| Compound | Space group | Case | Method | V/N [Å^3/atom] |
|---|---|---|---|---|
| ZrNb2Ti3Ge2Si | Amm2 | +1.2% biaxial strain in the (010) plane | PET-OMat-S (machine-learned potential) | 17.2 |
| cesium copper gold chloride (Cs2CuAuCl6) | I4/mmm | - | GAM | 31.0 |
| tristrontium tungstate | C2/m | (010) plane strained biaxially by +2% | DFT-PBEsol | 15.1 |
| Ag4SiGeS6 | Cm | under 6 GPa | PET-OMat-S+D3(BJ) (machine-learned potential) | 18.7 |
| Zr3TiC2Sn2 | P3m1 | uniaxial strain ε = +2.4% along [11-20] | DFT-PBEsol | 17.0 |
| lead tin cadmium telluride (Pb2SnCdTe4) | R-3m | - | DFT (r2SCAN) | 32.5 |
| Nb2MnFeIr2Al2 | P-4m2 | (001) plane strained biaxially by -0.75% | DFT-PBEsol | 13.8 |
| Mg3BeN2O | P4/mmm | - | TM | 10.2 |